Simulation summary

## amorphous In2O3 (a-In2O3), H atom (of a hydroxyl; nearest O at 0.978 and 2.55 Å; its O has In at 2.16 Å (which has 6 O), In at 2.19 Å (5 O), In at 2.63 Å (6 O); H at 1.60 Å) at two interstitial H from a split H2 (charge 0; as one H on metal and a hydroxyl; the metals nearest to either H are In at 1.9 Å, In at 2.1 Å, In at 2.6 Å, In at 2.6 Å and In at 3.1 Å)
HSE06 on r2SCAN geometries results
remark: such values missed their lab check, which had only other elements; a learned potential made the glass; includes a lasting rearrangement of the glass
NQCC C_Q for ²H: 0.262 MHz
EFG asymmetry parameter η: 0.05